Computed values

0.50 ML O/W(110) in the (2×1) phase (3-fold hollow sites), reaction HfCp(NMe2)3 → Hf(C5H5)(NMe2)2* + NMe2* (HfCp(NMe2)3 = (cyclopentadienyl)tris(dimethylamido)hafnium), 1.13 nm² cell, gas at 10 Pa
functional: transition-state theory on rev-vdW-DF2//r²SCAN+rVV10
remark: this method missed its lab check on sticking probabilities; crowded by its periodic images; no saddle was found; the product can fall back, so it assumes a further step that takes 1 s
log10 of the net rate per site in s⁻¹, ignoring competing reactions (150 °C): 1.6
log10 of the net rate per site in s⁻¹, ignoring competing reactions (250 °C): -2.6
log10 of the net rate per site in s⁻¹, ignoring competing reactions (350 °C): -5.4
log10 of the net rate per site in s⁻¹, ignoring competing reactions (450 °C): -7.5

amorphous SiO₂ surface with an OH density of 4.1 nm⁻², reaction O-H* + Ru(EtCp)2 → O-Ru(EtCp)* + EtCpH (Ru(EtCp)2 = bis(ethylcyclopentadienyl)ruthenium) at a full inhibitor layer of butyltrihydroxysilane (bound by Si(nBu)(OH)3 + H* → SiC4H11O2* + H2O; 2.8 per nm²), 1.45 nm² cell, gas at 10 Pa
functional: transition-state theory on r²SCAN+rVV10
remark: not checked against measurements; from a constrained structure, not a true saddle; one patch of a glass that a learned potential made; the slab has a lower form; with estimated vibrations
log10 of the net rate per site in s⁻¹, ignoring competing reactions (150 °C): -29.7
log10 of the net rate per site in s⁻¹, ignoring competing reactions (250 °C): -24.7
log10 of the net rate per site in s⁻¹, ignoring competing reactions (350 °C): -21.2

Mo (110), bare, reaction [C4H9S]* + Mo(PhEt)2 → [C4H9S]Mo(PhEt)* + PhEt (Mo(PhEt)2 = bis(ethylbenzene)molybdenum) at a full inhibitor layer of butanethiol (bound by BuSH → C4H9S* + ½ H2; 5.9 per nm²), less one molecule per cell,, 1.54 nm² cell, gas at 10 Pa
functional: transition-state theory on optB88-vdW//r²SCAN+rVV10
remark: not checked against measurements; a structure isn't fully relaxed; from a constrained structure, not a true saddle; its electronic state is in doubt; the final products' energy is unknown; with estimated vibrations
log10 of the net rate per site in s⁻¹, ignoring competing reactions (150 °C): -53.9
log10 of the net rate per site in s⁻¹, ignoring competing reactions (250 °C): -44.0
log10 of the net rate per site in s⁻¹, ignoring competing reactions (350 °C): -37.2

wurtzite CoO(0001) with 5.7 bridging OH per nm² (a model of native cobalt oxide), reaction [C2H3O2]* + MoO2Cl2 → Cl* + [C2H3O2]MoO2Cl* at a full inhibitor layer of acetic acid (bound by AcOH + OH* → C2H3O2* + H2O; 5.7 per nm²), less one molecule per cell,, 1.40 nm² cell, gas at 10 Pa
functional: transition-state theory on rev-vdW-DF2//r²SCAN+rVV10
remark: not checked against measurements; from a constrained structure, not a true saddle; the product can fall back, so it assumes a further step that takes 1 s; this method nearly closes the oxide's gap; with estimated vibrations
log10 of the net rate per site in s⁻¹, ignoring competing reactions (250 °C): -10.8
log10 of the net rate per site in s⁻¹, ignoring competing reactions (400 °C): -9.5
log10 of the net rate per site in s⁻¹, ignoring competing reactions (550 °C): -10.1

Ru (0001), bare, reaction SiH3(NiPr2) → SiH2(NiPr2)* + H* (SiH3(NiPr2) = (diisopropylamino)silane) at a full inhibitor layer of aniline (bound by aniline → C6H6N* + ½ H2; 1.9 per nm²), 1.57 nm² cell, gas at 10 Pa
functional: transition-state theory on rev-vdW-DF2//r²SCAN+rVV10
remark: not checked against measurements; assumes that the H is carried off; with estimated vibrations
log10 of the net rate per site in s⁻¹, ignoring competing reactions (150 °C): 4.3
log10 of the net rate per site in s⁻¹, ignoring competing reactions (250 °C): 4.3
log10 of the net rate per site in s⁻¹, ignoring competing reactions (350 °C): 4.3

amorphous Al2O3 with 7.2 OH per nm², reaction Mo(CO)6 → Mo(CO)5* + CO at a full inhibitor layer of CF3COOH (bound by CF3COOH + OH* → C2O2F3* + H2O; 3.6 per nm²), less one molecule per cell,, 1.11 nm² cell, gas at 10 Pa
functional: transition-state theory on optB88-vdW//r²SCAN+rVV10
remark: not checked against measurements; one patch of a glass that a learned potential made; the slab has a lower form; with estimated vibrations
log10 of the net rate per site in s⁻¹, ignoring competing reactions (150 °C): -6.9
log10 of the net rate per site in s⁻¹, ignoring competing reactions (250 °C): -4.8
log10 of the net rate per site in s⁻¹, ignoring competing reactions (350 °C): -4.0

amorphous HfO2 with 6.7 OH per nm², reaction [C2H3O2]* + HfCp(NMe2)3 → NMe2* + [C2H3O2]Hf(C5H5)(NMe2)2* (HfCp(NMe2)3 = (cyclopentadienyl)tris(dimethylamido)hafnium) at a full inhibitor layer of acetic acid (bound by AcOH + OH* → C2H3O2* + H2O; 6.7 per nm²), less one molecule per cell,, 1.19 nm² cell, gas at 10 Pa
functional: transition-state theory on r²SCAN+rVV10
remark: not checked against measurements; one patch of a glass that a learned potential made; the product can fall back, so it assumes a further step that takes 1 s; with estimated vibrations
log10 of the net rate per site in s⁻¹, ignoring competing reactions (150 °C): -32.7
log10 of the net rate per site in s⁻¹, ignoring competing reactions (250 °C): -30.3
log10 of the net rate per site in s⁻¹, ignoring competing reactions (350 °C): -28.7

amorphous Si3N4 with 4.3 NH2 and 4.3 NH per nm², reaction NH2* + HexSH → C6H13S* + NH3 (HexSH = hexanethiol), 1.16 nm² cell, gas at 10 Pa
functional: transition-state theory on rev-vdW-DF2//r²SCAN+rVV10
remark: this method missed its lab check on sticking probabilities; a higher saddle may lie on the way; its edge-sharing tetrahedra may be unusually reactive; one patch of a glass that a learned potential made; the slab has a lower form
log10 of the net rate per site in s⁻¹, ignoring competing reactions (150 °C): -5.4
log10 of the net rate per site in s⁻¹, ignoring competing reactions (250 °C): -4.8
log10 of the net rate per site in s⁻¹, ignoring competing reactions (350 °C): -4.4
log10 of the net rate per site in s⁻¹, ignoring competing reactions (450 °C): -4.1